Simulation summary

| compound | space group | case | functional | remark | result |
|---|---|---|---|---|---|
| ordered Zr0.5Ti0.5O2 | P21, No. 4 | (001) slab, slab thickness = 15.3 Å | DFT-PBEsol | - | electron affinity 1.47 eV |
| Ta2Ti3Pt3 | Cmmm, No. 65 | - | hybrid DFT (HSE06) | doubtful: it includes the strain energy of another functional's geometry | energy of formation -0.67 eV per atom |
| Y3Pt2Ni | P4/mmm, No. 123 | - | hybrid DFT (HSE06) | - | density of states within about 0.4 eV of the Fermi level 0.470 states/eV per atom; shear modulus (Hill average) 43.15 GPa; Young's modulus (Hill average) 113.8 GPa; elastic constant C11 175.8 GPa; elastic constant C12 66.33 GPa; elastic constant C13 69.30 GPa |
| Nb3Si2 | P4/mbm | Pb substituting for Si, 1 in 12 | DFT (r2SCAN) | - | lattice constant a 6.795 Å; lattice constant c 3.532 Å; mean distance from the doped site to its 9 nearest neighbours 2.786 Å; change in volume per atom 2.669 % |
| HfTa4Ti3Si4 | Amm2, No. 38 | - | MACE-MPA-0 (machine-learned potential) | - | volume 16.2 Å³ per atom |
| Ag2ZnSiO4 | Pc, No. 7 | substitutional Se on the Zn site (Se_Zn), site fraction 1/4 | DFT (LDA) | doubtful: it includes the strain energy of another functional's geometry | substitution energy 3.47 eV |
| Zr2TiGe2 | P4/mbm, No. 127 | (100) slab, slab thickness = 10.4 Å | DFT (r2SCAN) | - | mean distance to the nearest neighbour 2.669 Å; distance between the film's outermost nuclei 9.092 Å; shortest distance between two atoms 2.575 Å |
| ZrMo2 Laves phase | - | substitutional vanadium on the Zr site, site fraction 1/8 | DFT (r2SCAN) | - | substitution energy 1.62 eV |
| HfPd9Sn2 | P4/mmm, No. 123 | neutral Pd vacancy defect (Vac_Pd) (site 1 of 4), 24-atom cell, μi = μi(pure element) | MS1 | doubtful: it includes the strain energy of another functional's geometry | defect formation energy 2.38 eV |
| HfZr3Sb2P2 | P3m1, No. 156 | (11-20) slab, slab thickness = 3.8 Å | DFT (r2SCAN) | doubtful | work function 4.65 eV |
| MgTa4Rh5 | P4/mmm, No. 123 | - | DFT-PBEsol | - | density of states within about 0.2 eV of the Fermi level 0.791 states/eV per atom; shear modulus (Hill average) 75.77 GPa; Young's modulus (Hill average) 202.7 GPa; elastic constant C11 309.4 GPa; elastic constant C12 140.3 GPa; elastic constant C13 171.6 GPa |
| Pb2CdSSe2 | Imm2, No. 44 | neutral Se-on-S antisite (Se_S), 30-atom cell, μi = μi(pure element) | r²SCAN+rVV10 | - | defect formation energy 0.13 eV |